DFT results

DFT (r2SCAN) run on NiSi (space group Pnma, #62), N_Ni–N_Ni pair (both N atoms off-center), MnP structure, 96-atom host supercell (remark: not checked against measurements; may include binding to the vacancy beside N; the two sharing one site, which wasn't tried, may be lower; the interaction reaches far, so further shells and periodic images may matter; only an order of magnitude, with no vibrational entropy) finished: log₁₀ K_pair at 100 °C (dilute-limit equilibrium ratio of pair concentration to the product of isolated-solute concentrations, all per host atom) = 22.4, log₁₀ K_pair at 400 °C (dilute-limit equilibrium ratio of pair concentration to the product of isolated-solute concentrations, all per host atom) = 12.5
rev-vdW-DF2 run on Si3H8 adsorbed on Co/Si-terminated CoSi(100) precovered with 13.7 Si per nm², 1.17 nm² cell finished: d_max(Si-H) within the adsorbate = 1.50 Å, adsorbate Si–Si bond length = 2.35 Å
r2SCAN + harmonic transition-state theory run on a Ge dangling bond (backed by two O and one Ge) near the interface of GeO2 on Ge(001) (model 2), 1.1 Å into the amorphous GeO2 from interface 1, total charge 0, reaction: Ge-H + H′2 → Ge-H′ + HH′ (remark: one path at one site in one model; only H's modes are counted; no tunnelling; not checked against measurements) finished: forward-rate isotope ratio, H over D, at T = 125 °C = 2.6, forward-rate isotope ratio, H over D, at T = 400 °C = 2.3, kinetic isotope effect on the reverse rate constant, kH/kD, at 125 °C = 3.1, kinetic isotope effect on the reverse rate constant, kH/kD, at 400 °C = 2.4
DFT (r2SCAN) run on BP (space group F-43m, #216), shear plane (111), shear direction [11-2], remaining stresses zero finished: strain energy at 42% shear strain = 622.3 meV atom⁻¹, strain energy at 45.5% shear strain = 695.1 meV atom⁻¹, strain energy at 46.4% shear strain = 708.8 meV atom⁻¹, strain energy at 47.2% shear strain = 713.6 meV atom⁻¹
LDA on r2SCAN+rVV10 geometries run on free-standing Hf0.5Zr0.5O2 slab (parent phase: polar orthorhombic Pca21, orientation: (010), cation layers: 6), polarization along c, alternating Hf and Zr planes, 1 O replaced by NH per 27 Å² cell on each surface (remark: not checked against measurements; the bare film is only metastable) finished: total-energy change per substitution of NH for O on the bare film, with uptake of NH3 and release of H2O (negative when energetically favoured) = 1.372 eV
ωB97M-V/SMD//B3LYP-D4 run on cleavage of the Ge–O bond by aqueous HF2⁻ in the Ge(OGeH3)(OH)2-OGeH3 cluster model of GeO2, associative attack at 1 molar etchant, with 3 more water molecules included explicitly (remark: this method missed its lab check) finished: ΔG(separated reactants → product complex) at 25 °C = -9.7 kJ/mol
TASK run on B on Si's site with added H near the interface of pseudomorphic Si0.75Ge0.25 on Si(001), 0.7 Å deep in Si0.75Ge0.25, measured from interface 1 (remark: one site in one model; one charge is only metastable; the passivant doesn't stay bonded at the defect; the same calculation in HSE06 missed its lab check) finished: thermodynamic charge-state transition energy (0/-1) from the valence band top of Si0.75Ge0.25 = 1.73 eV, thermodynamic charge-state transition energy (0/-2) from the valence band top of Si0.75Ge0.25 = 1.05 eV
ωB97M-V//ωB97X-D3(BJ) run on the gas-phase dissociation SbCl3(NMe3)⁺ (in loosely held pieces) → SbCl2(NMe3) + Cl⁺ (remark: not checked against measurements) finished: E_diss at 0 K = 8.68 eV
DFT (r2SCAN) run on monoclinic HfO2 (space group P21/c), C on O's site next to Nb on Hf's site, charge +3, on the O site with 3 Hf at 2.04 to 2.14 Å finished: Bader charge of one O atom 1.5 Å from the defect center = -1.17 e, Bader charge of one O atom 1.6 Å from the defect center = -1.19 e, Bader charge of one O atom 2.3 Å from the defect center = -1.32 e, Bader charge of one O atom 2.4 Å from the defect center = -1.29 e, Bader charge of one O atom 2.6 Å from the defect center = -1.29 e, Bader charge of one O atom 2.8 Å from the defect center = -1.31 e
optB88-vdW//rev-vdW-DF2 run on dissociation of adsorbed CH3OH into adsorbed CH3 and OH on the Si-terminated Mo5Si3(110) surface (remark: not checked against measurements) finished: reaction energy E_rxn, non-interacting separate adsorbates = -1.45 eV
harmonic transition-state theory on RPBE//rev-vdW-DF2 run on SiCl4* → SiCl3* + Cl* on δ-Ni2Si(100) (b < a < c), Ni-terminated, 7.6 O nm⁻² precoverage, surface cell area 1.05 nm² (remark: the layer has a lower arrangement that the search missed; the surface itself rearranges; counts from the reactant's rearranged layer; may include a further rebuilding of the surface; any barrier to entering the layer is left out) finished: log10 γ (reaction probability per gas-phase collision with the surface, no blocking by the layer, 300 °C) = -17.5
r2SCAN+rVV10 run on tetragonal (P42/nmc) HfO2 with Gd on 12.5% of the cation sites and F on 6.25% of the anion sites, stress-free, one quasi-random Hf28Gd4O60F4 cell (remark: the tetragonal cell is distorted, and is tetragonal only on average) finished: density ρ = 10.138 g/cm3, effective phonon frequency of the polar modes = 215 cm^-1
RPBE//rev-vdW-DF2 run on SiF2N(CH3)2 adsorbate on the Si/Ti-terminated Ti5Si3(0001) facet (remark: the same calculation in rev-vdW-DF2 missed its lab check; the program warned about an electronic state) finished: E_f vs. CH4(g), NH3(g), SiH4(g), HF(g) and H2(g) = -1.57 eV
DD-PBE0 on HSE06 geometries run on 4H-SiC, Ti_Si–Cl_C, 4H polytype, charge 0, spin 1/2, on the quasi-cubic site of C and the quasi-cubic site of Si, about Cs symmetry, nucleus: Cl with 2 Si at 2.22 to 2.24 Å and 1 Ti at 2.41 Å, part of the defect, 2.41 Å from the atom with the most spin (remark: the ground state is unsure; the isotropic part lacks core polarization) finished: ³⁵Cl isotropic hyperfine coupling constant = -4.59 MHz, ³⁵Cl dipolar hyperfine constant T (A∥ = a_iso + 2T) = -0.63 MHz
r2SCAN+rVV10 run on ferroelectric Pca2_1 Hf0.5Zr0.5O2(001) film sandwiched between O-terminated RuO2(100) electrodes under short-circuit conditions, 10 cation planes thick, ordered alloy, rutile RuO2 strained to fit the film, abrupt single-domain model, polarization counted from cubic fluorite (remark: not checked against measurements) finished: polarization along the film normal for the mid-film structure at zero electric field, with respect to cubic fluorite = 41.5 μC/cm², out-of-plane strain at the film center relative to bulk with the same in-plane lattice parameters = 0.3 %, average out-of-plane polar displacement of cations relative to anions in the bulk = 0.29 Å
ωB97M-V/SMD//B3LYP-D4 run on the intermediate in the aqueous cleavage of the Si-O bond of Si(OSiH3)(OH)2-OSiH3 (a cluster model of SiO2) by OH⁻, no further explicit waters, etchant at 1 mol/L, associative path; at this point: adduct finished: Si-O Wiberg bond order (bond to the leaving group) = 0.53, central Si atomic charge (IAO) = 1.85 e, net atomic charge of the leaving O from IAO population analysis = -1.05 e
r2SCAN+rVV10 run on a-GeS2, reaction Ge-S + HCl → Ge-Cl + H-S of one molecule with one Ge-S bond, lowest value found among bonds of this type (remark: barely checked against measurements; a learned potential made the glass; probably about 0.2 eV too low, to judge by coupled cluster on molecules; the molecule may have easier ways to react; the attacked bond doesn't fully break) finished: transition-state energy relative to the gas-phase molecule and pristine glass = -0.12 eV
HSE06 on r2SCAN geometries run on amorphous In-Ga-Zn oxide (In:Ga:Zn = 2:3:1), metal with the most spin at an O vacancy holding one H (charge 0; with one electron trapped on metals) (remark: not checked against measurements; a learned potential made the glass; this method's Ga and In couplings were 30 to 70% too small in two measured radicals; the isotropic part lacks core polarization; such forms are almost never the stable ones; some sites may ionize in a larger cell; some sites aren't minima in HSE06) finished: isotropic ¹¹⁵In hyperfine coupling, mean over 9 sites where that is In = 4165 MHz, isotropic hyperfine coupling constant (hfcc) of indium-115, minimum for the 9 sites in which that atom is indium = 1828 MHz, highest ¹¹⁵In Fermi contact hyperfine coupling over 9 sites where the metal in question is In = 8234 MHz, scatter (1σ) of the isotropic ¹¹⁵In hyperfine coupling over 9 sites where that is In = 2235 MHz
DFT (LDA) run on ordered monolayer of NbOI2-type NbOClI with alternating Cl and I bridges whose metals pair up across Cl, after relaxation of an initially polar structure (remark: not checked against measurements; it has no polar well) finished: valence band maximum with respect to the top-surface vacuum level = -5.925 eV, energy of the conduction band bottom with the top-side vacuum level set to zero = -5.281 eV
DFT (r2SCAN) run on interlayer of chlorine (8.2 atoms/nm²) sandwiched between Si-terminated (111) surfaces of fluorite-structure CoSi2, stack order bottom → top, close-packed atomic rows parallel, both electrodes aligned (remark: an idealized interface; a lead's crystal is distorted beside the interface; a lower structure may exist) finished: σ_Bader(Cl) = -6.3 e/nm²
harmonic transition-state theory on optB88-vdW//rev-vdW-DF2 run on surface step Ru(p-cymene)(1,3-chd)* → Ru(cyclo[C(CH(CH3)2)CHCHC(CH2)CHCH])(1,3-chd)* + H* on CO-precovered Ru(0001) (5.7 CO nm⁻²), 1.59 nm² cell, chd: 1,3-cyclohexadiene, cymene: p-cymene (remark: the same calculation in rev-vdW-DF2 missed its lab check on clean surfaces' barriers; may be too fast, as any rise to the separated fragments isn't counted) finished: log10 k_fwd (s⁻¹) at 200 °C = 7.4, log10 k_fwd (s⁻¹) at 300 °C = 8.4, log10 k_fwd (s⁻¹) at 400 °C = 9.2
HSE06 on r2SCAN+rVV10 geometries run on strontium- and zirconium-codoped wurtzite GaN, with 12.5% and 12.5% of cation sites occupied, respectively, no applied stress, one quasirandom Ga36Sr6Zr6N48 supercell, single-domain homogeneous reversal by way of the h-BN-type structure (remark: not checked against measurements) finished: polarisation switching barrier = 330.4 meV per formula unit
hybrid DFT (HSE06) run on α-Al2O3 (space group R-3c, #167), Cu_i–N_O, charge +1, spin 1/2, about C1 symmetry, nucleus: Al with 5 O at 1.83 to 2.12 Å and 1 N at 1.88 Å, 2.8 Å from the atom with the most spin (remark: the isotropic part lacks core polarization) finished: smallest-magnitude principal value of the ²⁷Al hyperfine tensor = -6.40 MHz, principal ²⁷Al hyperfine coupling of second-largest magnitude = -7.76 MHz, largest-magnitude principal component of A(²⁷Al) = -8.38 MHz
LAK on r2SCAN geometries run on gallium zinc oxide (amorphous, 1 Ga per 2 Zn), Zn atom (bonded to 4 O; 3.27 Å from the defect) at an O vacancy (charge +2; the missing O was bonded to 1 Ga and 2 Zn; nearest metals Zn at 2.1 Å, Zn at 2.1 Å, Ga at 2.5 Å, Zn at 2.9 Å and Zn at 3.3 Å) (remark: such values missed their lab check; a learned potential made the glass; includes a lasting rearrangement of the glass) finished: QCC C_Q for Zn-67 = 15.4 MHz